ZrSiO4 (I41/amd), interstitial Ag by G0W0 from r2SCAN + r2SCAN relaxation energies (remark: a lower state may be missing; less sure for a partly filled d or f shell; the carriers may be the host's own; an unsure finite-size correction; the host's gap may be too narrow; not converged with the cell's size; not checked against measurements) => transition level ε(+3/+2) measured from the VBM 0.41 eV